First-principles data

formula  system  functional  remark  mean O–Al distance over 3 neighbors of the defect O atom in a 64-site cell with one k-point [Å]
aluminium arsenide  O substitutional on As (OAs), charge +1, C3v symmetry  PBEsol at r2SCAN's lattice  the structure may be metastable in r2SCAN  1.931